First-principles data

SnZnGe2N4 [Cm, no. 8] by HSE06 → theoretical direct gap Eg,dir 1.571 eV
KSbCuO3 [Imm2, no. 44] by PBE → atomic volume 14.7 A^3/atom
Na2H2OTe [Pm, no. 6], uniaxial strain ε = -1% along [010] by PBE → theoretical direct gap Eg,dir 1.515 eV
NbVO5 [Cm], at 8 GPa by PBE → atomic volume 12.8 A^3/atom
PdCrO2 [C2/m, no. 12] by PBE (remark: doubtful: the average over energy may be far from the value at the Fermi level itself, and can even change the other way) → density of electronic states g(E) within roughly 0.4 eV on either side of the Fermi level 0.324 states/eV per atom
LaYAl2O6 [Imm2, no. 44] by MACE-MPA-0+D3(BJ) (machine-learned potential) → Voigt–Reuss–Hill shear modulus 113.2 GPa, modulus of elasticity (Hill average) 284.2 GPa, VRH Poisson's ratio 0.255, polycrystalline P-wave velocity 7.635 km/s, polycrystalline shear wave velocity 4.378 km/s, Debye temperature (elastic) 658.7 K
YAlO3 [R-3c, no. 167] by r2SCAN → theoretical band-gap energy 5.73 eV
VO2 [Pmc21], +4.5% biaxial strain in the (001) plane by PBE (remark: not the ground state; doubtful: the gap is so narrow that the bands may be crossed or inverted) → theoretical direct gap Eg,dir 0.146 eV
Mn2As [P4/nmm, no. 129], uniaxial strain ε = +1.2% along [110] by PBEsol → density of electronic states g(E) within roughly 0.2 eV on either side of the Fermi level 0.588 states/eV per atom, spin polarization near EF -31.62 %, largest single-site spin moment (m_max) 2.926 μ_B, strain energy Es 1.119 meV/atom, longitudinal stress in uniaxial tension (+) or compression (−) 2.540 GPa [experiment: unstrained Mn2As (Cu2Sb (C38) type, P4/nmm): ordered moment = 3.7 μB (for Mn, 298 K, A site, neutron diffraction)]
ordered MoSe0.5Te1.5, two-dimensional crystal, in-plane εxx = εyy = +1.5% by optB86b-vdW (remark: doubtful) → work function Φ 4.66 eV
CuZn3Sn2 [Pmm2], +1.5% biaxial strain in the (100) plane, other dimensions held by LDA (remark: doubtful) → strain energy Es 4.716 meV/atom
Fe6HgO8 [Fm-3m, no. 225] by PBE+U → unit cell dimension a 9.616 Å